{"compound": "NiAu", "space_group": "R-3m", "system": "-3% equibiaxial strain in (0001)", "method": "optB88-vdW", "density of states within about 0.2 eV of the Fermi energy [states/eV per atom]": 1.179, "mean carrier speed at the Fermi energy [10⁵ m/s]": 3.046, "spin polarization near the Fermi level [%]": -63.45, "maximum atom-resolved spin moment [μB]": 0.400}
{"compound": "Hf2RuNi", "space_group": "P4/mmm", "system": "+2% biaxial strain in the (001) plane, other dimensions held", "method": "LDA+SOC", "density of states within about 0.2 eV of the Fermi energy [states/eV per atom]": 0.737}
{"compound": "MnCuB₈", "space_group": "C2/m", "method": "PBE", "density of states within about 0.2 eV of the Fermi energy [states/eV per atom]": 0.283, "spin polarization near the Fermi level [%]": 3.43, "maximum atom-resolved spin moment [μB]": 0.529}
{"compound": "Ni₂GeSi", "space_group": "P2₁", "system": "+1% equibiaxial strain in (001)", "method": "PBEsol", "density of states within about 0.2 eV of the Fermi energy [states/eV per atom]": 0.367, "energy relative to the unstrained structure [meV/atom]": 1.128, "mean in-plane stress (negative in compression) [GPa]": 1.596}
{"compound": "CoNiSi₂", "space_group": "Pmc2₁", "system": "at 6 GPa", "method": "PBE", "density of states within about 0.2 eV of the Fermi energy [states/eV per atom]": 0.331}
{"compound": "WTaSb2", "space_group": "P-6m2", "method": "PBEsol", "density of states within about 0.2 eV of the Fermi energy [states/eV per atom]": 0.692, "mean carrier speed at the Fermi energy [10⁵ m/s]": 3.510}
{"compound": "VPt₂Se₆", "space_group": "C2/m", "method": "PBE+D3(BJ)", "density of states within about 0.2 eV of the Fermi energy [states/eV per atom]": 0.464, "spin polarization near the Fermi level [%]": 65.82, "maximum atom-resolved spin moment [μB]": 1.416}
{"compound": "LaNiSnH₂", "space_group": "P6₃/mmc", "method": "LDA", "density of states within about 0.2 eV of the Fermi energy [states/eV per atom]": 0.368}